Computed values

At the DFT-LDA level, a thin (10-11)-oriented layer of IrPd2Sn4 (film thickness ~11 Å, plane indexed on the ordered lattice, Ga replacing the outermost Sn atoms) shows a WF of 4.58 eV.
At the r2SCAN+SOC level, the (100) surface of CaZrP (P4/nmm) (18.5 Å film) shows a WF of 3.45 eV.